Calculated properties

Within r²SCAN+U, trigonal AlBe2FeO4 (space group #164) (remark: the magnetic order is undecided) is found to have a total magnetic moment per atom of 0.4 μB/atom.
Rb4IBr3 (space group Im-3m) was studied in rev-vdW-DF2, where its total magnetic moment per atom equals 0.0 μB/atom.
RbOH (space group Amm2) was studied in r²SCAN+rVV10, where its total magnetic moment per atom equals 0.0 μB/atom.
Within r2SCAN, cubic CuLiPd2 (space group #225) is found to have a total magnetic moment per atom of 0.0 μB/atom.
Within r²SCAN+U, monoclinic AgF7V (space group #4) is found to have a total magnetic moment per atom of 0.0 μB/atom.
Within HSE06, ZrGeO4 (space group I41/a) is found to have a total magnetic moment per atom of 0.0 μB/atom.
SmGa (space group Cmcm) was studied in r2SCAN (remark: 4f moments left out), where its total magnetic moment per atom equals 0.1 μB/atom.
Within PBE, trigonal HfO6Te2 (space group #147) is found to have a total magnetic moment per atom of 0.0 μB/atom.
cubic BrSeW (space group #216) was studied in r²SCAN+D4, where its total magnetic moment per atom equals 0.0 μB/atom.
Within HSE06, orthorhombic Co2O5Sr2 (space group #26) is found to have a total magnetic moment per atom of 0.0 μB/atom.
Within PBE, orthorhombic BNbSi2Ta4 (space group #46) is found to have a total magnetic moment per atom of 0.0 μB/atom.
hexagonal BPt2Tm (space group #180) was studied in PBE (remark: 4f moments left out), where its total magnetic moment per atom equals 0.0 μB/atom.
rhombohedral AlIr2Mn2 (space group #166) was studied in r2SCAN, where its total magnetic moment per atom equals 0.0 μB/atom.
Within r²SCAN+U, tetragonal F4La2MnSi (space group #129) is found to have a total magnetic moment per atom of 0.0 μB/atom.
Within r²SCAN+rVV10, tetragonal CsPt4Sb2 (space group #139) is found to have a total magnetic moment per atom of 0.0 μB/atom.
tetragonal HgRb2S2 (space group #139) was studied in r2SCAN, where its total magnetic moment per atom equals 0.0 μB/atom.
Within r2SCAN, hexagonal F5LaOPu (space group #187) (remark: the magnetic order is undecided) is found to have a total magnetic moment per atom of 0.5 μB/atom.
tetragonal As2NaRh2 (space group #139) was studied in r2SCAN, where its total magnetic moment per atom equals 0.0 μB/atom.
Within r2SCAN, LiZrP (space group Pnma) is found to have a total magnetic moment per atom of 0.0 μB/atom.
tetragonal LuMg3 (space group #115) was studied in r2SCAN, where its total magnetic moment per atom equals 0.0 μB/atom.
tetragonal MnPt2Zn (space group #123) was studied in r2SCAN, where its total magnetic moment per atom equals 0.0 μB/atom.
UBC (space group Cmcm) was studied in PBE, where its total magnetic moment per atom equals 0.0 μB/atom.
Within PBE, tetragonal IrPtSi2Tm (space group #129) (remark: 4f moments left out) is found to have a total magnetic moment per atom of 0.0 μB/atom.
Within PBE, tetragonal FeNi2Pt (space group #119) is found to have a total magnetic moment per atom of 1.1 μB/atom.
NaMgBi (space group P-62m) was studied in r2SCAN, where its total magnetic moment per atom equals 0.0 μB/atom.
Within r2SCAN, cubic NiS4V2 (space group #227) is found to have a total magnetic moment per atom of 0.3 μB/atom.
Li5CuBeO3(O2)4 (space group Cm) was studied in PBE, where its total magnetic moment per atom equals 0.0 μB/atom.
cubic In8Ir3 (space group #221) was studied in PBE, where its total magnetic moment per atom equals 0.0 μB/atom.
rhombohedral Be5SnTa3 (space group #160) was studied in r2SCAN, where its total magnetic moment per atom equals 0.0 μB/atom.
Within r²SCAN+rVV10, PdICl (space group P21/c) is found to have a total magnetic moment per atom of 0.0 μB/atom.
triclinic Br3H2NP (space group #1) was studied in r2SCAN, where its total magnetic moment per atom equals 0.0 μB/atom.
Within r2SCAN, tetragonal LaLu2S5Y2 (space group #139) is found to have a total magnetic moment per atom of 0.0 μB/atom.